First-principles data

r2SCAN gives Cu4NiLu (F-43m) a width of the hyperbolic range of photon energy of 0.00 eV, a chroma C* of 10, a lightness L* of 84, a redness a* of -1, a yellowness b* of 10 and a least plasma energy over polarisations of 4.59 eV. r2SCAN gives HfTe4 (P4/nmm) a width of the hyperbolic range of photon energy of 0.61 eV, a chroma C* of 3, a lightness L* of 77, a redness a* of -2, a yellowness b* of 2 and a least plasma energy over polarisations of 0.21 eV. r2SCAN gives CaGe4Sb3Te2 (R-3m) a width of the hyperbolic range of photon energy of 0.00 eV, a chroma C* of 1, a lightness L* of 89, a redness a* of 0.00, a yellowness b* of -1 and a least plasma energy over polarisations of 1.38 eV. r2SCAN gives IrMo2B2 (P4/mbm) a width of the hyperbolic range of photon energy of 0.00 eV, a chroma C* of 2, a lightness L* of 79, a redness a* of 0.00, a yellowness b* of -2 and a least plasma energy over polarisations of 2.65 eV. r2SCAN gives Ca4Ga3Si5 (Fmm2) a width of the hyperbolic range of photon energy of 0.00 eV, a chroma C* of 17, a lightness L* of 62, a redness a* of 3, a yellowness b* of -17 and a least plasma energy over polarisations of 2.96 eV. r2SCAN gives BaRh2P2 (I4/mmm) a width of the hyperbolic range of photon energy of 0.00 eV, a chroma C* of 2, a lightness L* of 66, a redness a* of 2, a yellowness b* of 1 and a least plasma energy over polarisations of 3.66 eV. r2SCAN predicts that TaHf2N4 (C2/m) has a width of the hyperbolic range of photon energy of 0.32 eV, a chroma C* of 4, a lightness L* of 60, a redness a* of 2, a yellowness b* of -4 and a least plasma energy over polarisations of 2.51 eV. r2SCAN gives AlYC (Cmcm) a width of the hyperbolic range of photon energy of 0.00 eV, a chroma C* of 6, a lightness L* of 73, a redness a* of -5, a yellowness b* of 3 and a least plasma energy over polarisations of 2.31 eV. r2SCAN gives PbCa (Pm-3m) a width of the hyperbolic range of photon energy of 0.00 eV and a least plasma energy over polarisations of 7.26 eV. r2SCAN predicts that SnSbTe (P3m1) has a width of the hyperbolic range of photon energy of 0.00 eV, a chroma C* of 2, a lightness L* of 94, a redness a* of 0.00, a yellowness b* of 2 and a least plasma energy over polarisations of 7.88 eV. r2SCAN+rVV10 predicts that Th2AsN2 (P-3m1) has a width of the hyperbolic range of photon energy of 0.00 eV, a chroma C* of 3, a lightness L* of 56, a redness a* of 0.00, a yellowness b* of -3 and a least plasma energy over polarisations of 0.86 eV. r2SCAN predicts that MgNiGe (Pnma) has a width of the hyperbolic range of photon energy of 0.00 eV, a chroma C* of 11, a lightness L* of 77, a redness a* of 3, a yellowness b* of 10 and a least plasma energy over polarisations of 3.52 eV. r2SCAN predicts that GaYGe (I41md) has a width of the hyperbolic range of photon energy of 0.00 eV, a chroma C* of 7, a lightness L* of 78, a redness a* of 0.00, a yellowness b* of 7 and a least plasma energy over polarisations of 2.80 eV. r2SCAN predicts that Pd2Sr3 (P4/mbm) has a width of the hyperbolic range of photon energy of 0.00 eV, a chroma C* of 5, a lightness L* of 76, a redness a* of -2, a yellowness b* of 4 and a least plasma energy over polarisations of 1.64 eV. r2SCAN+rVV10 gives shandite-type Pb2Pd3S2 a width of the hyperbolic range of photon energy of 0.00 eV, a chroma C* of 1, a lightness L* of 74, a redness a* of 0.00, a yellowness b* of -1 and a least plasma energy over polarisations of 1.74 eV. r2SCAN gives Be2AlB2 (I4/mmm) a width of the hyperbolic range of photon energy of 0.00 eV, a chroma C* of 16, a lightness L* of 73, a redness a* of 13, a yellowness b* of 9 and a least plasma energy over polarisations of 7.39 eV.